| crystal | space group | system | method | remark | result |
|---|---|---|---|---|---|
| Zn segregant at the N-terminated Cu(111)/WC-type TaN(0001) coincidence interface | - | substituting on the most open Cu site, one solute atom per 0.66 nm², matched at 4:3 surface cells, rotated by 30°, TaN strained by -0.6% and -0.6% | r²SCAN | not checked against measurements; an idealized interface, with no sites tried inside the TaN | segregation energy from a substitutional site in bulk Cu (negative if bound) 0.01 eV |
| 4H-SiC | - | Zr incorporated on the C sublattice, 4H polytype, quasi-cubic (k) C site, charge +2, Zr relaxed off the site, no free-carrier scattering, 1e20 defects/cm³ | HSE06 (partly with r²SCAN force constants) + T-matrix and Boltzmann transport | the same calculation in r2SCAN missed its lab check on dopants that give free carriers; from a small supercell, whose images affect the defect strongly | mean phonon-defect scattering rate from the mass change alone (2 THz) 0.69 ns⁻¹; mean phonon-defect scattering rate from the mass change alone (3 THz) 4.8 ns⁻¹; mean phonon-defect scattering rate from the mass change alone (4 THz) 26 ns⁻¹; mean phonon-defect scattering rate from the mass change alone (6 THz) 340 ns⁻¹; mean phonon-defect scattering rate from the mass change alone (8 THz) 96 ns⁻¹; mean phonon-defect scattering rate from the mass change alone (12 THz) 70 ns⁻¹ |
| shorted SrRuO3(001)/PbTiO3(001)/SrRuO3(001) MFM stack (tetragonal P4mm ferroelectric, SrO electrode termination) | - | 17 cation planes thick, ending in TiO2, cubic perovskite SrRuO3 strained to fit the film, abrupt single-domain model, with Zr in place of all the outermost cations at its top interface, polarized toward the top interface | RPBE on r²SCAN+rVV10 geometries | not checked against measurements; sensitive to spin; a band edge is near the Fermi level in r2SCAN+rVV10, so carriers may spill into the film; sensitive to spin in the reference capacitor; carriers spilled into the film in r2SCAN+rVV10, so barriers and fields reflect a pinned band edge, not the interface in the reference capacitor | shift of the top interface's electron barrier from the stoichiometric interface's 0.18 eV |
| clean AlN(11-20) surface | - | reaction GaCH3(g) → GaCH3* (adsorption of a growth species), 1.07 nm² cell | HSE06-D3(BJ)//r²SCAN+rVV10 | its k-points omit Γ, so the gap may be too wide | calculated gap of the thin slab with its surface states (before adsorption) 4.75 eV; highest occupied level of the slab (before adsorption, relative to vacuum) -6.55 eV; lowest unoccupied level of the slab (before adsorption, relative to vacuum) -1.80 eV; calculated gap of the thin slab with its surface states (with the molecule adsorbed) 3.74 eV; highest occupied level of the slab (with the molecule adsorbed, relative to vacuum) -5.70 eV; lowest unoccupied level of the slab (with the molecule adsorbed, relative to vacuum) -1.97 eV |
| HNMe2 adsorbed on bare W(110) | - | coverage 0.88 per nm², intact | r²SCAN+rVV10 | this method missed its lab check | adsorption energy (negative if bound) -1.57 eV |
| non-crystalline RuO2 skin on Ru(0001) carrying 3.8 OH groups per nm² (native oxide of ruthenium, modelled) | - | reaction Ru(tmm)(CO)3 → Ru(tmm)(CO)2* + CO (Ru(tmm)(CO)3 = tricarbonyl(trimethylenemethane)ruthenium) at a full inhibitor layer of butanethiol (bound by BuSH + OH* → C4H9S* + H2O; 3.8 per nm²), less one molecule per cell,, 1.57 nm² cell | r²SCAN+rVV10 | a spectator ligand has slipped on or left its metal; an unconfirmed saddle; one patch of a glass that a learned potential made; the reference layer relaxed to a lower form | Bader charge of the reacting O atom at the transition state -1.13 e; Bader charge of the reacting Ru atom at the transition state 0.97 e; Bader charge of the reacting C atom at the transition state 0.92 e |
| the gas-phase reaction InMe2(GeH3) → InMe2 + GeH3 | - | - | CCSD(T)//PBE0-D3(BJ) | not checked against measurements | bond dissociation enthalpy at 298 K 258.1 kJ/mol |
| isolated neutral K–Cd diatomic system | - | lowest electronic state found, spin-unrestricted | scalar-relativistic r²SCAN | - | expectation value of S² (1.2 Å apart) 0.76; expectation value of S² (1.3 Å apart) 0.76; expectation value of S² (1.4 Å apart) 0.76; expectation value of S² (1.5 Å apart) 0.76; expectation value of S² (1.6 Å apart) 0.76; expectation value of S² (1.8 Å apart) 0.76 |
| amorphous InGaZnO_x (In/Ga/Zn molar ratio 1/1/2) | - | In atom (bonded to 4 O; 3.56 Å from the defect) at interstitial H (charge +1; as a hydroxyl; nearest metals Ga at 2.4 Å, Zn at 2.5 Å, Ga at 3.2 Å, In at 3.3 Å and In at 3.6 Å) | LAK on r²SCAN geometries | such values missed their lab check, which had only other elements; a learned potential made the glass | quadrupole coupling C_Q of ¹¹⁵In 138 MHz |
| CO on the (111) surface of rhodium precovered with 4.0 iodine atoms per nm² | - | 1.01 nm² cell | rev-vdW-DF2 | - | shortest bond from adsorbate C to surface Rh 2.04 Å; C-O bond length within the adsorbate 1.20 Å |
| gas-phase reaction Cd(NMe2)2 → CdH(NMe2) + MeN=CH2 | - | - | ωB97M-V//PBE0-D3(BJ) | not checked against measurements | activation enthalpy at 298 K (one step) 171.9 kJ/mol; Gibbs energy of activation at 298 K and 1 bar (one step) 173 kJ/mol; Gibbs energy of activation at 500 K and 1 bar (one step) 173 kJ/mol; Gibbs energy of activation at 700 K and 1 bar (one step) 173 kJ/mol |
| a single Mo adatom on Cu(111) under 3% of biaxial tension | - | - | r²SCAN+rVV10 | - | distance to the nearest Cu atom (at its lowest site) 2.57 Å; height above the clean surface's outermost atom (at its lowest site) 2.05 Å; Bader charge (at its lowest site) 0.38 e; magnitude of its Hirshfeld spin moment (at its lowest site) 4.27 μB; energy in the hcp hollow less that in the fcc hollow 0.013 eV |
| amorphous InGaZnO_x (In/Ga/Zn molar ratio 4/2/3) | - | O atom (bonded to 2 In and 1 Ga; 3.55 Å from the defect) at an O vacancy (charge +2; the missing O was bonded to 1 In, 1 Ga and 2 Zn; nearest metals Zn at 2.3 Å, Zn at 2.3 Å, Ga at 2.9 Å, Ga at 3.2 Å and In at 3.7 Å) | HSE06 on r²SCAN geometries | such values missed their lab check; a learned potential made the glass; includes a lasting rearrangement of the glass | quadrupole coupling C_Q of ¹⁷O 6.10 MHz |
| diamond cubic Si | Fd-3m | Sn on Si's site next to interstitial H, net spin 0 μB at charge +1 and 1 μB at charge 0, in a metastable form at charge +1 | HSE | one charge is never the lowest (negative U); such values missed their lab check | emission width at 0 K (electron capture at charge +1) 0.11 eV |
| near-interfacial V_O in an amorphous Al2O3/SiO2 bilayer, both layers amorphous | - | 0.6 Å into the amorphous Al2O3 from interface 1 | r²SCAN | one site in one model; shallow levels aren't counted; a lower structure may be missing | stable charge with the Fermi level at the VBM of amorphous Al2O3 2 e; stable charge with the Fermi level at the CBM of amorphous Al2O3 0.00 e |
| Ta5GeB2 | #140 | r2SCAN structure | LAK | - | product ρλ of resistivity and mean free path (constant mean free path, along a) 18.3 ×10⁻¹⁶ Ω m²; product ρλ of resistivity and mean free path (constant mean free path, along c) 21.1 ×10⁻¹⁶ Ω m²; product ρλ of resistivity and mean free path (constant mean free path, from the conductivity's mean over directions) 19.1 ×10⁻¹⁶ Ω m² |
| low-density a-InGaZnO4 model with ρ = 5.53 g·cm⁻³ | - | Ga atom (with a share of the trapped electrons; neighbours O at 1.88, 1.93 and 1.95 Å; nearest metal Zn at 2.55 Å; 1.63 Å from the defect) at an O vacancy (charge 0; the missing O was bonded to 1 In, 1 Ga and 2 Zn; nearest metals Ga at 1.6 Å, Zn at 1.8 Å, In at 2.2 Å, Zn at 2.6 Å and Ga at 3.5 Å) | LAK on r²SCAN geometries | such values missed their lab check; a learned potential made the glass | quadrupole coupling C_Q of ⁷¹Ga -26.4 MHz; field-gradient asymmetry η 0.66 |
| α-AlF3(01-12) at its fivefold-coordinated site | - | reaction Al(HCOO)2* + F* + HCOOH(g) → Al(HCOO)3* + HF(g) at a top Al atom (originally bonded to 5 F), 1.92 nm² cell | r²SCAN+rVV10 | not checked against measurements; a state may be metastable | reaction energy of the ligand's uptake 1.40 eV |
| aqueous-phase Si–O bond scission in the SiO2 cluster model Si(OSiH3)F2-OSiH3 by CH3COOH | - | 3 further explicit waters, etchant at 1 mol/L, associative path | r²SCAN-D4/SMD//B3LYP-D4 | this method missed its lab check | Gibbs energy of the reactant complex relative to the separated reactants (25 °C) 27.4 kJ/mol; Gibbs energy of the intermediate relative to the separated reactants (adduct, 25 °C) 41.4 kJ/mol; Gibbs energy of the second transition state relative to the separated reactants (Si-O breaks and 2 H transfers, 25 °C) 77.9 kJ/mol; Gibbs energy of the product complex relative to the separated reactants (25 °C) 54.1 kJ/mol |
| wurtzite ZnO | - | N interstitial, charge +1, spin 1, about Cs symmetry, nucleus: O with 1 N at 1.25 Å and 2 Zn at 2.11 to 2.13 Å, 1.25 Å from the atom with the most spin | PBEsol on HSE06 geometries | - | isotropic ¹⁷O hyperfine coupling a -11.0 MHz; axial ¹⁷O hyperfine coupling b (A∥ = a + 2b) 24.7 MHz; quadrupole coupling eQVzz/h of ¹⁷O -6.60 MHz; net spin on the atom (in its Voronoi cell) 0.553 electrons |
| ScRuSi | Pnma | (100) top surface, current in that plane and perpendicular to [010], single crystal with fully diffuse surfaces | r²SCAN + a Boltzmann size-effect model | not checked against measurements; its bulk resistivity comes from a calculation that missed its lab check | square-wire resistivity at 295 K (5 nm wide) 89.1 μΩ cm; square-wire resistivity at 295 K (10 nm wide) 78.5 μΩ cm; square-wire resistivity at 295 K (20 nm wide) 73.5 μΩ cm |
| hydroxylated monoclinic HfO2(-111), with 2.3 terminal OH and 2.3 bridging OH per nm² | - | reaction O-Hf(NEt2)3* + H2O → O-Hf(NEt2)2(OH)* + HNEt2 (co-reactant's ligand exchange; following O-H* + Hf(NEt2)4 → O-Hf(NEt2)3* + HNEt2; the grafted Hf is bonded to two O of the surface), 1.31 nm² cell | RPBE//r²SCAN+rVV10 | not checked against measurements | adsorption energy before reaction (negative if bound) -0.50 eV; reaction energy (from the separated reactants to the separated products) -2.44 eV; reaction energy (from the separated reactants to the adsorbed products, before desorption) -0.08 eV |
| atomic Cl adsorbed on fluorinated anatase TiO2(001), with 4.7 terminal F per nm² | - | coverage 0.78 per nm² | r²SCAN+rVV10 | distant slab atoms move, so it may depend on the cell's size; the real surface's reconstruction is left out | net Bader charge on the adsorbate -0.26 e; vacuum level shift on adsorption -0.11 eV; magnitude of the adsorbate's Hirshfeld spin moment 0.49 μB |
| SiH2F_ad → SiHF_ad + H_ad on PtSi (011) (Si-terminated, axes b < a < c) | - | - | r²SCAN+rVV10//rev-vdW-DF2 | the same calculation in rev-vdW-DF2 missed its lab check | activation barrier from the adsorbed reactant 0.50 eV |